Simulation summary

According to DFT (PBE), Na₄MnNiCl₈ in P2/m, no. 10 has a Mn–neighbour distance averaged over the 6 closest atoms of 2.558 Å and a Ni–neighbour distance averaged over the 6 closest atoms of 2.460 Å.